Simulation summary

## gas-phase reaction of VOCl₃ with (CH₃)₃CNH₂ giving VO((CH₃)₃CNH)Cl₂ and HCl
ωB97X-D3(BJ) results
V-N distance (new bond in the first product): 1.78 Å
V-N Mayer bond order (new bond in the first product): 1.27
Hirshfeld charge on the V in the first product: 0.46 e
H-Cl distance (new bond in the second product): 1.28 Å
H-Cl Mayer bond order (new bond in the second product): 0.99

## ordered Hf₀.₅Zr₀.₅O₂ in Pc, F_O-F_O associate, polar orthorhombic phase, Hf and Zr in alternate (001) planes, charge -1, spin 1/2, on the O site with 1 Hf and 2 Zr at a mean 2.11 Å and the O site with 1 Hf and 2 Zr at a mean 2.11 Å, about C1 symmetry, nucleus: Hf with 7 O at 2.04 to 2.26 Å, 5.79 Å from the atom with the most spin
HSE06 results
remark: this charge is never the stable one
net spin on the atom (in its Voronoi cell): 0.006 electrons
net d spin on the atom (in its PAW sphere): 0.005 electrons

## amorphous In-Ga-Zn oxide (In:Ga:Zn = 1:3:6), Zn atom (neighbours O at 1.95, 1.97 and 2.12 Å; H at 1.57 Å; nearest metal Zn at 2.79 Å; 1.57 Å from the defect) at interstitial H (charge -1; as H on metal; nearest metals Zn at 1.6 Å, Zn at 1.9 Å, Zn at 2.7 Å, Ga at 2.9 Å and Zn at 3.3 Å)
HSE06 ΔSCF on r2SCAN geometries results
remark: not checked against measurements; a learned potential made the glass; usually not the lowest form at this charge; includes a lasting rearrangement of the glass; without the cell's charged background, about 0.2 eV higher per unit of positive charge
core-level Zn 2p binding-energy shift (relative to its element's mean in the defect-free film): 0.07 eV

## CH(CH₃)CH₂CH₂CH₂CH₂ ring adsorbed on Rh(100)
rev-vdW-DF2 results
remark: this method missed its lab check on binding energies
harmonic free energy of adsorption at 10 Pa (200 °C): 0.40 eV
harmonic free energy of adsorption at 10 Pa (300 °C): 0.65 eV
harmonic free energy of adsorption at 10 Pa (400 °C): 0.90 eV

## amorphous indium zinc oxide with an atomic In:Zn ratio of 1:5, Zn atom (bonded to 4 O; 2.35 Å from the defect) (the higher in shift of 2 such) at interstitial H (charge -1; as a hydroxyl; nearest metals Zn at 2.3 Å, Zn at 2.3 Å, Zn at 2.6 Å, In at 2.6 Å and In at 2.6 Å)
r²SCAN results
remark: not checked against measurements; a learned potential made the glass; metals trap two of the electrons, and in HSE06 such forms are almost never as stable as charge +1; without the cell's charged background, about 0.2 eV higher per unit of positive charge; with the core hole its sign may differ
initial-state Zn 1s binding-energy shift (relative to its element's mean in the defect-free film): 0.15 eV
initial-state Zn 1s binding-energy shift (relative to the same atom without the defect): 0.06 eV

## amorphous In-Ga-Zn-O (In:Ga:Zn = 2:3:1), O atom (neighbours Ga at 1.87 Å (which has 4 O), Zn at 1.89 Å (4 O), In at 2.15 Å (6 O), In at 2.20 Å (6 O); 3.97 Å from the defect) at an O vacancy (charge 0; the missing O was bonded to 1 In and 2 Ga; nearest metals In at 1.3 Å, Ga at 1.8 Å, Ga at 2.4 Å, In at 3.3 Å and Zn at 3.5 Å)
HSE06 ΔSCF on r2SCAN geometries results
remark: not checked against measurements; a learned potential made the glass
core-level O 1s binding-energy shift (relative to its element's mean in the defect-free film): 0.32 eV

## amorphous In-Ga-Zn-O (In:Ga:Zn = 2:1:3), In atom (bonded to 5 O; to 6 O without the defect; 2.32 Å from the defect) at an O vacancy (charge +2; the missing O was bonded to 2 In and 2 Zn; nearest metals Zn at 2.1 Å, In at 2.3 Å, In at 2.3 Å, Zn at 2.4 Å and Zn at 3.5 Å)
HSE06 on r2SCAN geometries results
remark: such values missed their lab check, which had only other elements; a learned potential made the glass
quadrupole coupling C_Q of ¹¹⁵In: 293 MHz

## a Si vacancy with 3 N in place of 3 C beside it near the interface of nitrided SiO2 on the polar faces of 4H-SiC, 3.2 Å into the 4H-SiC from interface 1, the Si face, (0001), of 4H-SiC against nitrided SiO2
TASK results
remark: one site in one model; shallow levels aren't counted
stable charge with the Fermi level at the VBM of 4H-SiC: 1 e
stable charge with the Fermi level at the CBM of 4H-SiC: -1 e

## Ga_As near the interface of Al₂O₃ on GaAs(001) with As termination, 1.5 Å into the GaAs from interface 2, the lower As-terminated (001) face of GaAs against Al2O3, at a site bonded to 1 Al + 1 As + 2 Ga
TASK results
remark: one site in one model; includes a wider rearrangement of the stack; not converged with the cell's size; the same calculation in HSE06 missed its lab check
transition level above valence band of GaAs (+2/0): 0.08 eV

## an antiparallel bilayer of GaSe-type AlTe in AbbA BaaB stacking, sites lettered from the bottom, anions in capitals
optB86b-vdW results
remark: not checked against measurements
computed band gap: 1.4 eV

## homogeneous gas reaction in which ZrCl₄ and BBr₃ swap ligands to yield ZrBrCl₃ and BBr₂Cl
transition-state theory with Eckart tunneling on CCSD(T)//ωB97X-D3(BJ) results
remark: not checked against measurements; its basis overbinds saddles with such heavy atoms, so the barrier is probably too low
log10 of the rate constant in cm³ molecule⁻¹ s⁻¹ (100 °C, high-pressure limit): -15.9
log10 of the rate constant in cm³ molecule⁻¹ s⁻¹ (200 °C, high-pressure limit): -15.7
log10 of the rate constant in cm³ molecule⁻¹ s⁻¹ (300 °C, high-pressure limit): -15.5
log10 of the rate constant in cm³ molecule⁻¹ s⁻¹ (400 °C, high-pressure limit): -15.4

## zinc-blende Si₀.₅Ge₀.₅ in F4̄3m, Oᵢ-P_Ge associate, an ordered alloy, charge 0, spin 1/2, about Cs symmetry, nucleus: Si with 4 Ge at 2.40 to 2.41 Å, 5.94 Å from the atom with the most spin, mean of 2 alike
r2SCAN on HSE06 geometries results
remark: this charge is never the stable one; probably depends on the cell's size; sensitive to the k-mesh
net spin on the atom (in its Voronoi cell): 0.016 electrons

## hydroxylated rutile SnO2(110), with 4.7 terminal OH and 4.7 bridging OH per nm², reaction O-H* + O-Sn(OH)3* → (O)2Sn(OH)2* + H2O (condensation; following O-H* + SnCl4 → O-SnCl3* + HCl and then O-SnCl3* + H2O → O-SnCl2(OH)* + HCl and then O-SnCl2(OH)* + H2O → O-SnCl(OH)2* + HCl and then O-SnCl(OH)2* + H2O → O-Sn(OH)3* + HCl; the grafted Sn is bonded to one O and one OH of the surface), 1.29 nm² cell
HSE06-D3(BJ)//r2SCAN+rVV10 results
remark: not checked against measurements; sensitive to the slab's thickness
reaction energy (to the separated products): 1.26 eV
reaction energy (to the separated products, at the best site found): 1.00 eV
reaction energy (to the adsorbed products, before desorption): 0.12 eV
desorption energy of the gaseous product: 1.15 eV

## added nitrogen atom in amorphous Ru₈₀P₂₀, in one cell, at the highest saddle of the easiest endless path, with nearby atoms Ru 1.87, Ru 1.89, Ru 1.93 Å away, without zero-point energy
PBEsol on rescaled r2SCAN geometries results
remark: not checked against measurements; for H in metallic glasses such barriers are mostly above the measured ones; a learned potential made the glass
activation energy of permeation (per atom, from N2 gas): 1.55 eV
activation energy of diffusion: 1.54 eV

## amorphous indium zinc oxide with an atomic In:Zn ratio of 1:1, O atom (bonded to 1 In and 3 Zn; 3.02 Å from the defect) at an O vacancy (charge 0; the missing O was bonded to 1 In and 2 Zn; nearest metals Zn at 1.4 Å, Zn at 1.7 Å, In at 1.9 Å, Zn at 3.4 Å and Zn at 3.5 Å)
r²SCAN results
remark: not checked against measurements; a learned potential made the glass; with the core hole its sign may differ
initial-state O 1s binding-energy shift (relative to its element's mean in the defect-free film): -0.04 eV
initial-state O 1s binding-energy shift (relative to the same atom without the defect): 0.15 eV

## V_O with added F near the a-HfO₂/a-InGaZnO₄ interface, 2.0 Å into the amorphous InGaZnO4 from interface 2
r²SCAN results
remark: one site in one model; a nearby site is lower; a lower state of another sort isn't counted; a lower structure may be missing; not checked against measurements
binding energy (positive if bound) relative to interstitial F 5.0 Å into the amorphous InGaZnO4 (Fermi level at the VBM of amorphous InGaZnO4): 1.32 eV
binding energy (positive if bound) relative to interstitial F 5.0 Å into the amorphous InGaZnO4 (Fermi level at mid-gap of amorphous InGaZnO4): 1.32 eV
binding energy (positive if bound) relative to interstitial F 5.0 Å into the amorphous InGaZnO4 (Fermi level at the CBM of amorphous InGaZnO4): 1.32 eV

## amorphous tin zinc oxide (Sn:Zn = 1:1 in atomic ratio) with interstitial hydrogen, mean over sites, Fermi level at the conduction band minimum, against ½H2
DD-PBE0 results
remark: a learned potential made the glass; not checked against measurements; some of its traps are shallow in r2SCAN, and may ionise in a larger cell
formation energy (charge -1): 0.04 eV

## diamond cubic silicon, Cᵢ-Sn_Si associate, charge -1, Cs symmetry
PBEsol at r2SCAN's lattice results
remark: the defect has a further local mode, which wasn't calculated
mean distance from C to 3 Si neighbours (for the defect's C, 64-site cell, one k-point): 1.785 Å

## tungsten carbide (WC) in P6̄m2, ruthenium atoms randomly occupying tungsten lattice sites, 11.8 per 100 lattice sites, or 24% of the W sites
r2SCAN on PBEsol geometries results
density of states at the Fermi level: 0.26 states/(eV atom)

## w-aluminum nitride, Va_N-B_Al associate, charge +2, spin 1/2, about Cs symmetry, nucleus: N with 4 Al at 1.84 to 1.91 Å, 1.84 Å from the atom with the most spin, mean of 2 alike
r2SCAN on HSE06 geometries results
quadrupole coupling eQVzz/h of ¹⁴N: 0.36 MHz
net spin on the atom (in its Voronoi cell): 0.033 electrons

## hydroxylated wurtzite ZnO(101̄0) (OH_t 3.0 nm⁻², OH_br 3.0 nm⁻², H₂O 3.0 nm⁻²), surface O atom (bonded to H and 3 Zn; donating an H bond to O; 1.7 Å below the adsorbate-free surface's top heavy atom) beside the adsorbed product of the step O-H* + TiCl4 → O-TiCl3* + HCl, coverage 0.75 per nm²
PBEsol ΔSCF on r2SCAN+rVV10 geometries results
remark: its lab check passed, but had no case like this; the product may have lower forms
core-level O 1s binding energy (from the vacuum level of the adsorbate-free surface, calibrated to one measured line): 536.79 eV
core-level O 1s binding-energy shift (relative to the substrate's own line): 1.74 eV

## β-gallium oxide, Zn_Ga-F_O associate, charge +1, spin 1/2, on the Ga site with 4 O at a mean 1.84 Å and the O site with 3 Ga at a mean 1.91 Å, about C1 symmetry, nucleus: Ga with 6 O at 1.92 to 2.07 Å, 2.03 Å from the atom with the most spin
r2SCAN on HSE06 geometries results
net spin on the atom (in its Voronoi cell): -0.005 electrons

## galena (lead sulfide), Sn_S defect
HSE06 results
remark: spin-orbit coupling matters here, and is left out; a lower state may be missing; this method missed its lab check
transition level above valence band (+4/-2): 0.39 eV
transition level below conduction band (+4/-2): 0.42 eV

## amorphous gallium zinc oxide with an atomic Ga:Zn ratio of 1:2, O atom (bonded to 4 Zn; 3.31 Å from the defect) at an O vacancy holding one H (charge +1; as H on metal; the missing O was bonded to 1 Ga and 2 Zn; nearest metals Ga at 1.8 Å, Zn at 1.9 Å, Zn at 2.4 Å, Zn at 3.3 Å and Zn at 3.4 Å)
r²SCAN results
remark: not checked against measurements; a learned potential made the glass; without the cell's charged background, about 0.2 eV higher per unit of positive charge; with the core hole its sign may differ
initial-state O 1s binding-energy shift (relative to its element's mean in the defect-free film): 0.08 eV
initial-state O 1s binding-energy shift (relative to the same atom without the defect): 0.10 eV

## α-cristobalite SiO2(101) with 4.9 single silanols per nm², band of the C-C stretch of CH2 bonded to two C (mixed with the rock of CH2 bonded to two C; wag of CH2 bonded to two C; the highest in wavenumber of 4 such; one mode per cell) at the reacting site after the step O-H* + Ir(EtCp)(cod) → O-Ir(cod)* + EtCpH (cod = 1,5-cyclooctadiene), 1.6 nm² cell
rev-vdW-DF2 results
remark: the product may have lower forms
mean length of the stretching bonds: 1.528 Å

## La_Si defect near the interface between amorphous La₂O₃ and the amorphous SiO₂ beneath it, 3.0 Å into the amorphous SiO2 from interface 1, at a site bonded to 4 O, Fermi level at the VBM of amorphous La2O3, against double hcp La and Si
HISS results
remark: one site in one model; includes a wider rearrangement of the stack; not converged with the cell's size; a hybrid's energy for a metal is a doubtful reference; not checked against measurements
formation energy (charge -1): 1.72 eV

## a single Cu adatom on two layers of pseudomorphic Pd on Mo(110)
transition-state theory on RPBE with r2SCAN+rVV10's prefactor results
remark: not checked against measurements; the adatom is partly embedded, or the surface buckles under it; probably depends on the cell's size; the added element's arrangement is assumed; the prefactor is assumed, and may be tenfold off
rate per path of exchange with a surface atom (25 °C): 9.3e-05 s⁻¹
rate per path of exchange with a surface atom (100 °C): 0.20 s⁻¹
rate per path of exchange with a surface atom (250 °C): 1300 s⁻¹
rate per path of exchange with a surface atom (400 °C): 160000 s⁻¹

## m-zirconia, Sn_Zr defect, net spin 1 μB at charge -1 and 0 μB at charge -2
r2SCAN + one-dimensional multiphonon theory with HSE06 coupling results
remark: one charge is never the lowest (negative U); such values missed their lab check badly, and real capture can be far faster
direct multiphonon capture cross-section at 300 K (electron capture at charge -1): 4.3e-16 cm²

## HBr-covered Cu₂O(111) (2.4 HBr/nm², initially bare), 1.24 nm² cell
r2SCAN+rVV10 results
remark: a rebuilt layer, which a real surface needn't reach; from a provisional projection
mean ICOHP of the intact back bonds to Cu, O before the modification (surface Cu bonded to 1 Br of the added atoms): -1.27 eV
mean ICOHP of the intact back bonds to Cu, O after the modification (surface Cu bonded to 1 Br of the added atoms): -1.06 eV

## indium phosphide (InP) in F4̄3m, ordered substitutional alloy with Cd occupying 1/8 of the In sites, neutral In7CdP8 cell of symmetry F-43m, in shear on (111) along [11-2], other stresses relaxed
HSE06 on r2SCAN geometries results
remark: not checked against measurements; another distortion may set in much earlier; earlier instabilities weren't tested
ideal shear strength (estimated at r2SCAN's peak strain): 5.06 GPa

## NH₃* dissociation to NH₂* + H* on C₂H₅/Ru(0001) with 3.9 C₂H₅ species/nm², 1.02 nm² cell
harmonic transition-state theory on optB88-vdW//rev-vdW-DF2 results
remark: the same calculation in rev-vdW-DF2 missed its lab check on clean surfaces' barriers
log10 of the forward rate constant in s⁻¹ (200 °C): 2.3
log10 of the forward rate constant in s⁻¹ (300 °C): 4.2
log10 of the forward rate constant in s⁻¹ (400 °C): 5.5
log10 of the backward rate constant in s⁻¹ (300 °C, per site at unit coverages): 2.0
log10 of the reaction probability per collision from the gas (300 °C, if the layer doesn't block it): -5.3

## free-standing (111) slab of polar orthorhombic (Pca21) HfO₂ with 6 cation layers, polar axis c, with 1 × (OH⁻ added on the positive face and H⁺ added on the negative face), doped with 2 La for Hf and 1 O vacancy per 45 Å² cell, dopants in the outermost cation layer at the polarization's negative face
r2SCAN on r2SCAN+rVV10 geometries results
remark: not checked against measurements; includes a lasting rearrangement of the host
solution energy (taking up hexagonal La2O3 and giving off monoclinic HfO2): -0.637 eV per La